DFT results

Ni3AgAl4 in P4/mmm, neutral Al-on-Ag antisite, 32-atom cell by r²SCAN => average outward displacement of the defect's nearest neighbors 0.004 Å, maximum change in position of a host atom 0.013 Å